Computed values

Task: estimate the HSE06 result for C18H16BrN in P-1.
Answer: calculated smallest valence-to-conduction band separation at the same k-point 3.98 eV and calculated E_gap with SO coupling 3.93 eV